Crystal	Space group	Theory	Remark	Result
LiYSe2	R-3m	DFT-HSE06	-	theoretical least direct gap 3.62 eV
Cs<sub>3</sub>NiO<sub>5</sub>Si	P2<sub>1</sub>/m, #11	r2SCAN+U	the magnetic order is undecided	net magnetic moment 0.1 μB per atom